DFT results

1. V-substituted SiGe (F-43m, 3.12% V occupancy on the Si site, 7.3×10²⁰ cm⁻³), chemically ordered alloy, periodic neutral impurities, r2SCAN lattice of the undoped host, spin-orbit coupling neglected: LAK on r²SCAN geometries (remark: not checked against measurements) mean energy of the minority-spin V d level in the conduction band (above the valence band edge) 2.59 eV, bottom of the minority-spin V d level in the conduction band (above the valence band edge) 1.83 eV, top of the minority-spin V d level in the conduction band (above the valence band edge) 3.48 eV, filling of the minority-spin V d level in the conduction band 0.0 %, share on V of the minority-spin V d level in the conduction band 36 %